When Zr3TiTa16N24 (P312) is calculated with Meep, on r2SCAN (remark: a lower bound), the wire-grid polarizer extinction ratio at 248 nm is 66.1 dB.
We ran Meep, on r2SCAN with the gap of HSE06 on Hg2BeTe3 (Cc) and found that its wire-grid polarizer extinction ratio at 248 nm is 36.3 dB and its 248 nm transmittance as a wire-grid polarizer is 44 %.
When Co2AlSi (Fm-3m) (gap: HSE06, wavelength: 248, period: 100, width: 30, height: 150) is calculated with an index that was given by hand (remark: with an index that was given by hand), the wire-grid polarizer extinction ratio at 248 nm is 60.2 dB, the 248 nm transmittance as a wire-grid polarizer is 41 %, the film refractive index at 248 nm is 2.75 and the film extinction coefficient at 248 nm is 1.58.
When CuCrO2 (R-3m) is calculated with Meep, on r2SCAN+U with the gap of HSE06, the wire-grid polarizer extinction ratio at 248 nm is 32.2 dB and the 248 nm transmittance as a wire-grid polarizer is 45 %.
We ran Meep, on r2SCAN with the gap of HSE06 on Ba3GaTe4I (I4/mcm) (gap: HSE06, wavelength: 248, period: 100, width: 30, height: 150) and found that its wire-grid polarizer extinction ratio at 248 nm is 43.4 dB and its 248 nm transmittance as a wire-grid polarizer is 37 %.